* VZrAs [I4/mmm]: DFT (r2SCAN) energy of the lowest competing magnetic order relative to the lowest altermagnetic order 1.6 meV per magnetic atom
* Fe5WHf2B2 [P4/mbm]: DFT (r2SCAN) energy of the lowest competing magnetic order relative to the lowest altermagnetic order 0.6 meV per magnetic atom